Calculated properties

According to PBE0-D3(BJ) on r2SCAN+rVV10 geometries, the reaction Si-O + H2 → Si-H + H-O of one molecule with one Si-O bond in amorphous-phase Si2N2O (at one 1.64 Å bond picked for a low transition state, with the attacked Si bonded to 1 O and 3 N, and the leaving O to 2 Si at an angle of 115° to the bond) (remark: barely checked against measurements; a learned potential made the glass; probably about 0.2 eV too low, to judge by coupled cluster on molecules; the attacked bond doesn't fully break) has an ETS (vs. free gas + empty glass) of 1.60 eV and a reaction barrier measured from the molecule's most stable state beside the bond of 1.64 eV.